DFT results

* SnCl2 (P21/c): r2SCAN+rVV10 ΔHf -1.20 eV/atom; vs lab value: SnCl2 (phase not stated): formation enthalpy = -325.1 kJ/mol (298 K, marked uncertain)
* NaSrAs (P6₃/mmc, No. 194): HSEsol ΔHf -0.91 eV/atom